Q: What does PBEsol give for Si: silicon with 2 B and 1 N added, and 2 Si removed, in charge state −1, structure cb2094?
A: The energy from the start is -0.31 eV.